We ran r2SCAN+D3(BJ)+SOC on the (11-20) surface of Mg2YAs2 (space group P-3m1) (10.7 Å thick film) and found that its D(E) averaged from about 0.2 eV below to about 0.2 eV above EF is 0.449 states/eV per atom.

We ran GGA-PBEsol on CoNiCuAl2 (space group P3m1) and found that its D(E) averaged from about 0.2 eV below to about 0.2 eV above EF is 0.568 states/eV per atom, its Voigt–Reuss–Hill shear modulus is 60.52 GPa, its isotropic Young's modulus in the Voigt–Reuss–Hill (VRH) scheme is 160.0 GPa, its C11 is 241.5 GPa, its C12 is 123.6 GPa and its C13 is 76.45 GPa.

We ran optB88-vdW on palladium (space group Fm-3m) and found that its D(E) averaged from about 0.2 eV below to about 0.2 eV above EF is 2.331 states/eV per atom and its mean magnitude of the group velocity on the Fermi surface is 2.755 10⁵ m/s.

We ran r²SCAN on the (100) surface of Sc3SnO (space group P4/mbm) (12.3 Å thick film) and found that its D(E) averaged from about 0.2 eV below to about 0.2 eV above EF is 0.901 states/eV per atom.

When the (101) surface of Pt4Cu (space group I4/m) (9.8 Å film) is calculated with r²SCAN, the D(E) averaged from about 0.2 eV below to about 0.2 eV above EF is 1.332 states/eV per atom.

When rubidium copper trifluoride (space group I4/mcm) is calculated with HSE06, the D(E) averaged from about 0.2 eV below to about 0.2 eV above EF is 0.162 states/eV per atom.

We ran r2SCAN+SOC on the (110) surface of NbW2Mo (space group F-43m) (9.0 Å thick film) (remark: doubtful) and found that its D(E) averaged from about 0.2 eV below to about 0.2 eV above EF is 0.639 states/eV per atom.

When the (10-10) surface of RuCoNi2 (space group R-3m) (5.9 Å film) is calculated with GGA-PBEsol, the D(E) averaged from about 0.2 eV below to about 0.2 eV above EF is 1.627 states/eV per atom, the electron spin polarization in an energy window around EF is -40.47 % and the largest on-site spin moment is 1.886 μ_B.